Simulation summary

MnCoB4 [Pmm2, #25], Ga substituting for Co, 1 out of 4 by DFT-PBE -> DOS within ~0.4 eV of EF 0.381 states/eV per atom
ScNbC2 (11-20) surface [R-3m, #166], 6.3 Å slab by DFT-PBEsol -> surface energy per unit area 3.11 J m-2
HfZrSe2Te2 [Pm, #6], sheet, 2 ML by PBE+D3(BJ) -> average nearest-neighbour interatomic distance 2.735 angstrom, separation of the outermost nuclei along the surface normal 9.778 angstrom, mean interlayer distance 6.376 angstrom
Ta2WSi6 [C222], (001) surface, 13.1 Å film by DFT-PBE -> DOS within ~0.2 eV of EF 0.593 states/eV per atom
InGaAlP3 (11-20) surface [P3m1, #156], 6.0 Å slab by PBE0@PBE -> E_vac − E_CBM 4.31 eV
CoAuSi2 [Pmn21, #31] by r²SCAN+rVV10 -> cell volume per atom 13.9 Å^3/atom
Sn2CGe [R3m, #160] by DFT (LDA) -> DOS within ~0.2 eV of EF 0.170 states/eV per atom, Fermi velocity averaged over the Fermi surface 4.508 10⁵ m/s
ScVTe10 [Amm2, #38], sheet, 2 ML by PBE+D3(BJ) (remark: doubtful) -> DOS within ~0.2 eV of EF 0.439 states/eV per atom, near-EF spin polarization 12.65 %